Q: What does HSE give for rhombohedral ordered Cs₀.₅K₀.₅Br(112̄0) surface in R3̄m (t_film = 7.5 Å)?
A: The theoretical band-gap energy is 4.5 eV.

Q: What does GGA-PBE give for tetragonal AgCa in P4/mmm?
A: The mass density is 4.762 g/cm³, the average nearest-neighbor distance is 3.224 Å, the mean nearest-neighbour (NN) distance of calcium for a coordination number of 12 is 3.389 Å and the mean nearest-neighbour (NN) distance of silver for a coordination number of 12 is 3.389 Å.

Task: estimate the GGA-PBEsol result for BaSc2B2O7 in R32.
Answer: c44 7.16 GPa, highest zone-center phonon frequency of the computed cell 1226 cm-1, Voigt-Reuss-Hill Poisson ratio ν_VRH 0.401, longitudinal acoustic velocity (polycrystalline average) 5.816 km s⁻¹, polycrystalline shear wave velocity 2.370 km s⁻¹ and Θ_D (elastic) 307.8 K

Q: What does GGA-PBE give for orthorhombic ordered Hf₀.₇₅Zr₀.₂₅N(100) surface in Imm2 (t_film = 6.3 Å)?
A: The γ_surf is 2.4 J m⁻².

Q: What does r²SCAN give for anatase-type O₂Zr(110) surface in I4₁/amd (t_film = 8.5 Å) (remark: doubtful: it includes the strain energy of another functional's geometry)?
A: The γ_surf is 1.7 J m⁻².
Experiment gives O2Zr (monoclinic, P21/c) a mean surface energy of 2.9 J/m² (surface enthalpy, hydrated surface, averaged over facets, calorimetry on nanoparticles).

Task: estimate the r²SCAN result for the neutral point defect V_{Ge} (site 1 of 2) in monoclinic GeN₄Si₂ in Pm (vs. pure elements, 42 atoms/cell) (remark: doubtful: it includes the strain energy of another functional's geometry).
Answer: defect formation energy 9.6 eV

Task: estimate the GGA-PBE result for the (110) surface of TiNbSi4 in F222 (8.3 Å film).
Answer: D(E) averaged from about 0.2 eV below to about 0.2 eV above E_F 0.532 states/eV per atom

Task: estimate the HSE06@PBE result for SnS2 in I-42d.
Answer: theoretical width of the largest electronic gap close to E_F 2.852 eV and theoretical occupied-unoccupied gap 2.852 eV
As measured, SnS2 (P-3m1) has a band gap of 2.31 eV.

Q: What does SCAN give for monoclinic Al₃O₆Sc in Cm (remark: doubtful)?
A: The electron effective mass m* is 1.66 m_0.

Q: What does GGA-PBEsol give for the neutral point defect V_{Se} (next to 2 Bi and 4 Sb) in a sheet of BiSb₃Se₃Te₃ (simulation box of 20 atoms) (remark: doubtful)?
A: The conduction band minimum below the vacuum level is 4.1 eV.

Q: What does TPSS give for Ba2TiSnO6 in P4/mmm?
A: The theoretical band-gap energy is 2.6 eV.

Q: What does LDA give for orthorhombic Br₆Cs₂KRb₃ in Cmmm?
A: The formation energy per atom is -2.2 eV per atom.

Q: What does r²SCAN give for the point defect Cd_{Bi} in a sheet of BiSbSe₄Sn (1 of 4 replaced) (remark: doubtful)?
A: The work function Φ is 5.8 eV.

Q: What does optB88-vdW give for Hf3S5Se in Cm (remark: doubtful: it includes the strain energy of another functional's geometry)?
A: The formation energy per atom is -1.8 eV per atom.

Task: estimate the GGA-PBE result for trigonal N₂SiW(112̄0) surface in P3m1 (t_film = 8.7 Å).
Answer: D(E) averaged from about 0.2 eV below to about 0.2 eV above E_F 0.106 states/eV per atom

Q: What does LDA give for brookite O₂Ti(010) surface in Pbca (t_film = 13.9 Å)?
A: The conduction band minimum below the vacuum level is 6.0 eV.
When O2Ti (phase not stated) is measured, the electron affinity is 4.1 eV (from conduction band minimum versus vacuum).

Task: estimate the optB88-vdW result for tetragonal C₂La in I4/mmm (remark: doubtful: it includes the strain energy of another functional's geometry).
Answer: formation energy per atom -0.3 eV per atom
In the lab, C2La (I4/mmm) shows a formation enthalpy of -17 kcal/mol (298 K).

Task: estimate the GGA-PBEsol result for tetragonal Nb₂PtRu(110) surface in P4/mmm (t_film = 4.0 Å).
Answer: work function Φ 4.4 eV

Q: What does GGA-PBE give for SrCaHfGeO6 in F-43m?
A: The electron effective mass m* is 0.36 m_0.

Q: What does MACE-MPA-0 (machine-learned potential) give for cubic Ba₂ClNaO₆ in Fm3̄m?
A: The formation energy per atom is -1.2 eV per atom.

Task: estimate the mBJ result for monoclinic H₂KNaSSe in Pm.
Answer: theoretical band-gap energy 4.6 eV

Task: estimate the GGA-PBEsol result for hexagonal CuGeN₄Sc₂ in P6̄m2.
Answer: formation energy per atom -0.6 eV per atom

Task: estimate the GGA-PBE result for monoclinic F₃MgN₃PdPt₂ in Pm (remark: doubtful: the cell and its end members may not have kept one structure).
Answer: energy relative to the composition-weighted average of MgPt₃N₃F₃ and MgPd₃N₃F₃ in their Pm forms -55.60 meV per atom

Task: estimate the GGA-PBE result for the (100) surface of PtZnAl4 in I422 (6.1 Å film) (remark: doubtful).
Answer: D(E) averaged from about 0.2 eV below to about 0.2 eV above E_F 0.549 states/eV per atom